First-principles data

Co3Ba3O8 in P21/m, monoclinic | r2SCAN+U | formation energy: -2.00 eV/atom
BeW3B in P4/nmm, tetragonal | GGA-PBE | volume: 12.2 Å³/atom
CaSi2B2O8 in P21/c, monoclinic | r²SCAN | density: 2.98 g/cm³ | energy above competing phases: 6 meV/atom | cohesive energy: 6.56 eV/atom; vs observed: CaSi2B2O8 (danburite, Pnma): density 2.992 g/cm³ (298 K, X-ray diffraction)
TcReBr8 in P2, monoclinic | r2SCAN+rVV10 | formation energy: -0.47 eV/atom
Mn4Rh in Cmmm | r²SCAN | volume: 14.1 Å³/atom
Au2RhMn2 in I4/mmm, tetragonal | r²SCAN | largest atomic moment: 4.04 μB | magnetisation: 0.00 T | size of the spin polarisation at Fermi level: 0.0 % | lead of parallel spins over the best other order: -9 meV per magnetic atom
Fe2VF6 in P42/mnm | r2SCAN+rVV10 | formation energy: -2.61 eV/atom
WNi3P2 in P21/m | r²SCAN | formation energy: -0.42 eV/atom
ZrCoSe2I2 in P-3m1, trigonal | r2SCAN+rVV10 | net magnetic moment: 0.00 μB/atom
Ca3Be4N10 in P4, tetragonal | GGA-PBE | calculated least direct gap: 2.16 eV
LaCo3 in R-3m | GGA-PBE | net magnetic moment: 0.00 μB/atom
Li3Cr2O5 in P1, metal: Li | r2SCAN+U | reduction limit against Li: 2.22 V | capacity for Li of the first step of reduction: 131 mAh/g | oxidation limit against Li: 2.83 V | capacity for Li of the first step of oxidation: 65 mAh/g
β-CuBr | r2SCAN+rVV10 | formation energy: -0.30 eV/atom; vs observed: CuBr (cubic, F-43m): formation enthalpy -105 kJ/mol
CuNiO5S in C2/m, monoclinic | r2SCAN+U | density: 4.05 g/cm³ | energy above competing phases: 56 meV/atom
Ir3Ni2Re in P-62m, hexagonal | r²SCAN | net magnetic moment: 0.00 μB/atom
NaBF4 in P-43m | DD-r2SCANH | excess of the least direct gap over the band gap by DD-r2SCANH: 0.43 eV